dissociative (e,2e) reaction of gas-phase ClF3 leading to neutral ClF2 and the F⁺ ion; B2GP-PLYP-D3(BJ)//ωB97X-D3(BJ) (remark: not checked against measurements); thermochemical threshold energy at 0 K 19.22 eV
amorphous Si3N4 with 4.3 NH2 and 4.3 NH per nm², reaction [CHO2]* + Mo(CO)6 → [CHO2]Mo(CO)5* + CO at a full inhibitor layer of HCOOH (bound by HCOOH + NH2* → CHO2* + NH3; 4.3 per nm²), less one molecule per cell,, 1.16 nm² cell; r²SCAN+rVV10 (remark: not checked against measurements; its edge-sharing tetrahedra may be unusually reactive; one patch of a glass that a learned potential made; the slab has a lower form); transition-state energy (relative to the separated reactants) 0.62 eV; activation barrier (from the adsorbed state) 1.28 eV; reaction energy (from the separated reactants to the adsorbed products) 0.02 eV; reaction energy (from the separated reactants to the separated products) 0.27 eV